When trigonal AgNiAl₃ (space group P3m1, #156) is calculated with DFT (PBEsol), the basal-plane ρλ is 14.11 10⁻¹⁶ Ω m², the ρ0λ along c is 19.22 10⁻¹⁶ Ω m², the Poisson's ratio (Voigt–Reuss–Hill average) is 0.256, the longitudinal sound velocity vl (polycrystalline) is 6.322 km s⁻¹, the S-wave velocity of the polycrystalline material is 3.619 km s⁻¹ and the elastic Debye temperature θD is 482.2 K.
When cubic tantalum (Ta) (space group Im3̄m, #229) (biaxially strained by +1.5% in the (001) plane) is calculated with DFT (PBE), the basal-plane ρλ is 4.470 10⁻¹⁶ Ω m², the ρ0λ along c is 4.114 10⁻¹⁶ Ω m², the E_strained − E_unstrained is 5.048 meV/atom and the half-trace of the in-plane stress tensor (compression negative) is 3.076 GPa.
We ran DFT (PBEsol) on rocksalt hafnium nitride (space group Fm3̄m, #225) (under uniaxial strain of +1% in the [001] direction) and found that its basal-plane ρλ is 6.434 10⁻¹⁶ Ω m², its ρ0λ along c is 6.581 10⁻¹⁶ Ω m², its E_strained − E_unstrained is 1.998 meV/atom and its applied uniaxial stress (σ > 0 for tension) is 5.560 GPa.
When hexagonal NiCu₃ (space group P6̄m2, #187) is calculated with r2SCAN meta-GGA, the basal-plane ρλ is 6.126 10⁻¹⁶ Ω m² and the ρ0λ along c is 11.14 10⁻¹⁶ Ω m².
When iridium (Ir) (biaxially strained by +3% in the (001) plane) is calculated with DFT (PBE), the basal-plane ρλ is 3.621 10⁻¹⁶ Ω m², the ρ0λ along c is 4.142 10⁻¹⁶ Ω m², the E_strained − E_unstrained is 43.24 meV/atom and the half-trace of the in-plane stress tensor (compression negative) is 14.99 GPa.
We ran DFT (PBEsol) on rhombohedral Y₂B (space group R3̄m, #166) (same cell size and shape as Y₂C) and found that its basal-plane ρλ is 9.245 10⁻¹⁶ Ω m² and its ρ0λ along c is 16.79 10⁻¹⁶ Ω m².
When white tin (tin) is calculated with DFT (PBEsol), the basal-plane ρλ is 7.764 10⁻¹⁶ Ω m² and the ρ0λ along c is 9.292 10⁻¹⁶ Ω m².
We ran r2SCAN meta-GGA on tetragonal Ti₂HfCN₂ (space group I4/mmm, #139) and found that its basal-plane ρλ is 8.784 10⁻¹⁶ Ω m², its ρ0λ along c is 7.984 10⁻¹⁶ Ω m², its Poisson's ratio (Voigt–Reuss–Hill average) is 0.205, its longitudinal sound velocity vl (polycrystalline) is 8.048 km s⁻¹, its S-wave velocity of the polycrystalline material is 4.902 km s⁻¹ and its elastic Debye temperature θD is 734.9 K.